Crystal  Space group  System  Theory  Calculated width of the largest electronic gap close to EF [eV]  Calculated E_gap (HOMO-LUMO) [eV]
SnSb₄Se₇  P2₁/m  neutral vacancy on the Se sublattice (V(Se)) (site 7 of 7), 48 atoms/cell  HSE06  0.674  0.674
YInSe3  R3m  S substituting for Se (next to 1 In), 1 in 21  r2SCAN+D3(BJ)  1.117  1.117